DFT results

OFR2 run on MgHfNbC (P2/c), 2 + 2 superlattice finished: electronic DOS in a window of about ±0.4 eV centered on the Fermi energy = 0.576 states/eV per atom
TASK run on OsRuAl4 (P21/c), superlattice period 2 + 2 (remark: doubtful: differences from other cells or methods may come from unequal k-meshes, smearings or other settings) finished: electronic DOS in a window of about ±0.4 eV centered on the Fermi energy = 0.323 states/eV per atom